First-principles data

## triclinic SnCdCuAgSe₂S₂ (P1)
sX-LDA results
remark: doubtful: it includes the strain energy of another functional's geometry
formation energy referenced to the I-4 phases of AgCuCdSnSe₄ and AgCuCdSnS₄: 1.717 meV/atom